Compound & System & Method & Remark & Arrhenius activation energy of the reaction from the adsorbed state at 250 °C [eV] & log10 of the rate constant from the adsorbed state in s⁻¹ at 250 °C & log10 of the rate constant of the reverse reaction in s⁻¹ at 250 °C & log10 of the reaction probability per surface collision at 250 °C \\
\hline
amorphous SiO2 with 4.1×10¹⁴ OH/cm² & reaction O-H* + B2H6 → O-BH2* + BH3* + H2 (with further changes of bonds), 1.45 nm² supercell, gas pressure 10 Pa & transition-state theory on rev-vdW-DF2//r²SCAN+rVV10 & this method missed its lab check on sticking probabilities; one patch of a glass that a learned potential made; other bonds change too; the slab has a lower form & 0.90 & 2.4 & 2.6 & -9.5 \\